MnCr2TiO6 (R3)
functional: r²SCAN with spin–orbit coupling
magnetocrystalline anisotropy coefficient: -0.022 MJ/m³
MCA energy: -0.0047 meV per magnetic atom
magnetic polarization J (spin only): 0.11 T

CeYAs2 (R-3m)
functional: r²SCAN+rVV10
shortest Y–As distance: 2.93 Å
shortest Ce–As distance: 2.99 Å

rhombohedral Ru$_{2}$Rb$_{3}$O$_{6}$ (R3, rhombohedral)
functional: DFT-HSE06
computed E$_{gap}$: 1.58 eV

tetragonal Bi$_{8}$Ag$_{3}$Ca$_{4}$ (P$\bar{4}$m2, tetragonal)
functional: r²SCAN+rVV10
N(E$_{F}$) including spin-orbit coupling: 0.60 per eV per atom

Sb3TeI7 (P3m1)
functional: r²SCAN+rVV10
centre of gravity of the occupied Te 5p states with respect to the top of the valence band: -1.98 eV
occupation n_5p per I atom: 5.2
centre of gravity of the occupied I 5p states with respect to the top of the valence band: -1.92 eV

monoclinic Sn$_{2}$Ba$_{3}$S$_{7}$ (P2$_{1}$/c, monoclinic)
functional: r²SCAN+rVV10
effective mass of electrons along the crystallographic b axis: 0.83 m_e
effective electron mass at 2° to the a direction: 1.2 m_e
electron effective mass along a direction 2° from the reciprocal axis c*: 4.8 m_e

orthorhombic SnPdCe (Pnma, orthorhombic)
functional: DFT-r2SCAN
N(E$_{F}$) including spin-orbit coupling: 0.85 per eV per atom

rhombohedral Ca3SiO5 (R3m)
functional: DFT-r2SCAN
E(VB) − E(VB−1): 0.00 eV

cubic HfRhBa$_{2}$O$_{6}$ (Fm$\bar{3}$m, cubic)
functional: DFT-r2SCAN
DOS at E$_{F}$: 0.41 per eV per atom

rhombohedral SiBPN$_{4}$ (R3, rhombohedral)
functional: r²SCAN shifted to the HSE06 gap
n$_{∞}$: 1.85
clamped-ion dielectric permittivity ε(∞): 3.42
n(589 nm): 1.88
double refraction at long wavelengths: 0.005
Δn(589 nm): 0.009
V$_{d}$: 45

triclinic Ti$_{7}$MgK$_{3}$O$_{16}$ (P1, triclinic)
functional: r²SCAN+U
mean net atomic charge of K from Bader analysis: 0.88 e
mean net atomic charge of Mg from Bader analysis: 1.76 e
mean net atomic charge of Ti from Bader analysis: 2.30 e
mean net atomic charge of O from Bader analysis: -1.28 e

rhombohedral InTl$_{2}$SbBr$_{6}$ (R3, rhombohedral)
functional: r²SCAN shifted to the HSE06 gap with spin–orbit coupling
n$_{∞}$: 2.41
clamped-ion dielectric permittivity ε(∞): 5.82
n(589 nm): 2.82
double refraction at long wavelengths: 0.075
Δn(589 nm): 0.100
direct-transition absorption onset at α = 1 × 10⁴ cm⁻¹: 2.13 eV

orthorhombic Au$_{5}$Pd$_{2}$Mn (Pbam, orthorhombic)
functional: DFT-r2SCAN
net magnetic moment μ: 0.00 μB/atom

monoclinic YAgLiCl$_{5}$ (C2/c, monoclinic)
functional: r²SCAN+rVV10
m*$_{h}$ (22° off [101]): 2.0 m_e
m*$_{h}$ (5° off [10$\bar{1}$]): 8.0 m_e
hole effective mass along [010]: 19 m_e

orthorhombic NdBr$_{2}$Cl (Cmcm, orthorhombic)
functional: DFT-HSE06
remark: 4f levels left out
computed minimum direct band gap: 4.30 eV

cubic BiPd$_{2}$Mg (Fm$\bar{3}$m, cubic)
functional: DFT-r2SCAN
average atomic basin volume of magnesium from Bader analysis: 6.0 Å³
average atomic basin volume of palladium from Bader analysis: 22.2 Å³
average atomic basin volume of bismuth from Bader analysis: 22.9 Å³

cubic RuV$_{6}$Ge (Pm$\bar{3}$, cubic)
functional: DFT-r2SCAN
reflectivity at 450 nm: 60 %
reflectivity at 550 nm: 64 %
reflectivity at 633 nm: 64 %
reflectivity at 650 nm: 66 %

triclinic FeCuIBr$_{3}$ (P1, triclinic)
functional: r²SCAN+U+rVV10
ΔH$_{f}$: -0.48 eV atom⁻¹

triclinic FeCuICl$_{3}$ (P1, triclinic)
functional: r²SCAN+U+rVV10
net magnetic moment μ: 0.00 μB/atom

cubic InPtRhHf (F$\bar{4}$3m, cubic)
functional: DFT-r2SCAN
occupation n_5d per Hf atom: 2.8
normalized first moment of the occupied Hf 5d projected density of states about E$_{F}$: -3.46 eV
occupation n_4d per Rh atom: 8.4
normalized first moment of the occupied Rh 4d projected density of states about E$_{F}$: -2.63 eV
occupation n_5d per Pt atom: 8.9
normalized first moment of the occupied Pt 5d projected density of states about E$_{F}$: -4.11 eV

Ce2CdZnAs2O2 (P-4m2)
functional: DFT-r2SCAN
N$_{V}$ (300 K): 9.8e+20 per cm³
E(VB) − E(VB−1) in the spin channel of the valence-band maximum: 0.00 eV
E$_{VBM}$ − E$_{VBM}$(opposite spin): 0.75 eV

triclinic C$_{14}$H$_{7}$N$_{4}$O$_{12}$Rb (P$\bar{1}$, triclinic)
functional: r²SCAN+rVV10
C11: 21.4 GPa
C12: 9.3 GPa
C13: 11.0 GPa
C22: 23.7 GPa
C23: 10.3 GPa
C33: 22.2 GPa

monoclinic InLiRbBr$_{3}$ (P2$_{1}$/m, monoclinic)
functional: r²SCAN+rVV10
E(VB) − E(VB−1): 0.33 eV

Tl3NiMn2Cl9 (P-3m1)
functional: r²SCAN+U
conduction-band effective mass: 2.00 m_e

orthorhombic SrKPS$_{4}$ (Pnma, orthorhombic)
functional: r²SCAN+rVV10
electron effective mass for density of states calculations: 2.5 m_e
electron effective density of states (Nc) at 300 K: 9.9e+19 per cm³
energy distance from the lowest conduction band to the next: 0.00 eV
effective mass of holes: 1.3 m_e
valence-band density-of-states effective mass: 3.0 m_e
N$_{V}$ (300 K): 1.3e+20 per cm³

monoclinic Mo$_{2}$Ho$_{2}$C$_{3}$ (C2/m, monoclinic)
functional: DFT-r2SCAN
ħω_p: 2.60 eV
rms electron group velocity at E$_{F}$: 3.11 ×10⁵ m/s
ρ$_{0}$ × λ: 25.8 ×10⁻¹⁶ Ω m²
minimum plasma frequency: 2.06 eV
plasma frequency along the direction where it is highest: 3.10 eV
ρ × λ (best axis): 18.0 ×10⁻¹⁶ Ω m²

orthorhombic FeBiBa$_{2}$Se$_{5}$ (Pnma, orthorhombic)
functional: DFT-HSE06
computed E$_{gap}$: 1.84 eV

hexagonal Rh$_{3}$LaB$_{2}$ (P6/mmm, hexagonal)
functional: DFT-r2SCAN
real part of the dielectric function at 633 nm: -2.0
absorptive part ε$_{2}$ of the complex permittivity for 633 nm light: 17

cubic WNaCs$_{2}$Cl$_{6}$ (Fm$\bar{3}$m, cubic)
functional: r²SCAN+U+rVV10
W spin moment magnitude (with SOC): 1.89 Bohr magnetons

barium praseodymium copper oxide BaPr2CuO5 (#127)
functional: r²SCAN shifted to the HSE06 gap
index of refraction at 589 nm for light polarized perpendicular to the c-axis: 2.14
real part of the refractive index for E ∥ c at 589 nm: 2.17

rhombohedral Ga$_{4}$NiMgO$_{8}$ (R3m, rhombohedral)
functional: DFT-HSE06
computed minimum direct band gap: 3.28 eV

tetragonal Al$_{9}$Hf$_{2}$Li (P4/mmm, tetragonal)
functional: DFT-r2SCAN
ħω_p: 5.36 eV
rms electron group velocity at E$_{F}$: 6.88 ×10⁵ m/s
ρ$_{0}$ × λ: 12.9 ×10⁻¹⁶ Ω m²
minimum plasma frequency: 5.04 eV
plasma frequency along the direction where it is highest: 5.51 eV
ρ × λ (best axis): 12.2 ×10⁻¹⁶ Ω m²